Calculated properties

crystal & space group & system & method & remark & result & measured \\
\hline
Zr5BN4 & C2/m & slab: large & r2SCAN & - & adsorption energy of H by r2SCAN -0.50 eV; adsorption energy of OH by r2SCAN -1.696 eV; adsorption energy of H less that of OH by r2SCAN 1.20 eV & - \\
Dy3Cu6Sn5 & Immm & - & r2SCAN+rVV10 & 4f moments left out & net moment 0.00 μB per atom & - \\
N$_{3}$Ti$_{4}$ & R-3m, No. 166 & - & r2SCAN & - & energy of formation -1.75 eV per atom & - \\
BeCd$_{2}$Te$_{3}$ & Cmc2$_{1}$, No. 36 & - & r2SCAN+rVV10 & - & theoretical least direct gap 1.94 eV & - \\
FeRh4Ge2 & I4/mmm & - & r2SCAN & the magnetic order is undecided & largest atomic moment 3.40 μB; magnetisation 0.50 T; size of the spin polarisation at Fermi level 34 %; lead of parallel spins over the best other order 2 meV per magnetic atom & - \\
Lu$_{2}$O$_{5}$Zr & Cmcm, No. 63 & - & Slack's formula on r2SCAN's elastic constants & - & lattice thermal conductivity at 300 K by Slack's formula 3.3 W/(m K) & - \\
(101) Al$_{5}$CuMo$_{2}$ surface & P4/mmm, No. 123 & - & r2SCAN & - & surface energy 2.13 J/m² & - \\
Y2Ge & P-62m & (10-10) surface & r2SCAN & - & work function 3.03 eV & - \\
Bi$_{3}$S$_{6}$Sb & P2$_{1}$/m, No. 11 & neutral missing S atom & r2SCAN+rVV10 & - & change of the net moment by a vacancy 0.00 μB & - \\
Hf2AlN MAX phase & P63/mmc & - & revTPSS & - & net moment 0.00 μB per atom & - \\
Hf2In2AlC4 & P63/mmc & - & r2SCAN & - & volume 13.9 Å³ per atom & - \\
Zn3WO6 & R3 & - & HSE06 & - & theoretical band gap 4.10 eV & - \\
(01-12) AlFe$_{3}$Mn$_{4}$ surface & R-3m, No. 166 & - & r2SCAN & - & surface energy 1.99 J/m² & - \\
GeRb$_{3}$Se$_{3}$ & C2/c, No. 15 & - & r2SCAN+rVV10 & - & shear modulus 12 GPa; Young's modulus 28 GPa & - \\
Cu2Pd3Se4 & P21/c & - & r2SCAN+rVV10 & - & density 8.11 g/cm³; energy above competing phases 13 meV/atom; cohesive energy 3.89 eV/atom; states at Fermi level 0.16 per eV per atom & density = 8.02 g/cm³ (jagueite, natural, slightly Ag-bearing, X-ray density) \\
Br$_{6}$Pb$_{4}$Te & Cm, No. 8 & - & r2SCAN+rVV10 & - & volume 31.2 Å³ per atom & - \\